DFT results

formula & space group & method & net magnetic moment μ [μB per atom] \\
\hline
tetraphosphorus tetrasulfide & No. 36 & r2SCAN+D4 & 0.00 \\
Fe$_2$LiOF$_5$ & No. 5 & PBE+U & 0.00 \\